DFT results

| Crystal | Case | Method | Remark | Total-energy change on adsorption per H2O added to the pristine slab (negative if stabilizing) [eV] |
|---|---|---|---|---|
| a free-standing (101) film of 6 cation layers cut from polar orthorhombic (Pmn21) HfO2 | indexed on a 3.4 × 5.1 × 3.8 Å cell, with 2 H2O taken up on each face per 26 Å² cell, faces named by its polarization as cut | HSE06 on r2SCAN+rVV10 geometries | the same calculation in r2SCAN+rVV10 missed its lab check; the film left that phase as it relaxed, and what it became depends on the search; rough, as the bare film leaves this phase | -1.064 |